DFT results

Within hybrid DFT (HSE06), BaLaAgS3 (Cmcm) (+3% uniaxial strain along [001]) (remark: without LO-TO splitting) is found to have a highest zone-center phonon frequency of 265 cm⁻¹.
Within PET-OMAD-S (machine-learned potential), Al3Ca (Fm-3m, #225) (remark: without LO-TO splitting) is found to have a highest zone-center phonon frequency of 280 cm⁻¹.
ZrHfCSb (P63mc, #186) was studied in DFT (PBEsol) (remark: without LO-TO splitting), where its highest zone-center phonon frequency equals 570 cm⁻¹.
CuSc4Mg3 (P4/mmm, #123) was studied in DFT (PBEsol) (remark: without LO-TO splitting), where its highest zone-center phonon frequency equals 263 cm⁻¹.
Within DFT (r2SCAN), Pb3CdSnTe5 (R3m) (remark: without LO-TO splitting) is found to have a highest zone-center phonon frequency of 129 cm⁻¹.
Within hybrid DFT (HSE06), Ga2CoNb (P4/mmm, #123) (constrained to the VCoGa2 lattice) (remark: without LO-TO splitting) is found to have a highest zone-center phonon frequency of 304 cm⁻¹.
Within HSE06+D3, Sc2SSe2 (R-3m, #166) (remark: without LO-TO splitting) is found to have a highest zone-center phonon frequency of 320 cm⁻¹.
Within DFT (PBEsol), NbZr3CN3 (Pmm2) (remark: without LO-TO splitting) is found to have a highest zone-center phonon frequency of 630 cm⁻¹.
In2BiSe (R-3m) (on the lattice of In2BiTe) was studied in DFT (PBEsol) (remark: without LO-TO splitting), where its highest zone-center phonon frequency equals 101 cm⁻¹.
kesterite SnZnAg2S4 was studied in DFT (PBEsol) (remark: without LO-TO splitting), where its highest zone-center phonon frequency equals 333 cm⁻¹.
OsPt5 (Cmmm) was studied in DFT (PBEsol) (remark: without LO-TO splitting), where its highest zone-center phonon frequency equals 193 cm⁻¹.
Within hybrid DFT (HSE06), GaAgCl3Br (P1, #1) (-2% [100] uniaxial strain) (remark: without LO-TO splitting) is found to have a highest zone-center phonon frequency of 361 cm⁻¹.